Calculated properties

When ordered Ge$_{0.125}$Si$_{0.875}$C (space group P3m1) (uniaxial strain ∥ [0001]: +1.5%) is calculated with PET-OMAD-S (machine-learned potential), the strain-induced change in total energy is 3.637 meV/atom and the uniaxial normal stress (compression negative) is 7.293 GPa.
We ran r²SCAN on sodium cobalt oxide (space group Pmmn) (remark: doubtful) and found that its net magnetization is 0.19 Bohr magnetons per atom.
We ran MACE-MPA-0 (machine-learned potential) on In3AlO6 (space group R3) (remark: without LO-TO splitting) and found that its ω$_{max}$(Γ) is 607 cm-1.
When Ge$_{11}$Sn (space group P3m1) is calculated with GFN1-xTB (tight binding) (remark: without LO-TO splitting), the ω$_{max}$(Γ) is 247 cm-1.
When CrSi (space group P213) (+3% biaxial strain in the (001) plane) is calculated with PET-OMAD-S (machine-learned potential), the strain-induced change in total energy is 21.27 meV/atom and the average in-plane stress (tensile positive) is 9.349 GPa.
When Co$_4$TaV (space group F$\bar{4}$3m) (uniaxial strain ∥ [001]: -3.6%) is calculated with GGA-PBEsol, the average DOS within approximately ±0.2 eV of the Fermi level is 1.724 states/eV per atom, the spin polarization near the Fermi level is -2.13 %, the maximum site-projected spin moment is 0.096 μ_B and the uniaxial normal stress (compression negative) is -10.81 GPa.
We ran Stillinger-Weber (force field) on a freestanding sheet of ordered W$_{0.5}$Mo$_{0.5}$S$_2$ (+1.6% uniaxial strain along the shortest lattice vector) (remark: without LO-TO splitting) and found that its ω$_{max}$(Γ) is 499 cm-1.
We ran LDA on ordered FeGe$_{0.25}$Si$_{0.75}$ (space group R3) and found that its volume is 10.8 Å3/atom.
When ferruccite (NaBF4) (space group Cmcm) is calculated with r²SCAN (remark: doubtful), the hole effective mass (harmonic mean over directions) is 6.132 m₀.
When MgZnO2 (space group P3m1) (at 10 GPa) is calculated with MACE-MPA-0 (machine-learned potential), the volume is 11.5 Å3/atom.
We ran r²SCAN on cesium manganese iodide (space group P6$_3$/mmc) (-1.2% biaxial strain parallel to (0001)) and found that its computed electronic band gap is 2.79 eV.
We ran r²SCAN on MoN$_8$Nb$_7$ (space group Pmm2) (+0.8% biaxial strain parallel to (010)) and found that its average DOS within approximately ±0.4 eV of the Fermi level is 0.194 states/eV per atom, its strain-induced change in total energy is 2.995 meV/atom and its average in-plane stress (tensile positive) is 5.795 GPa.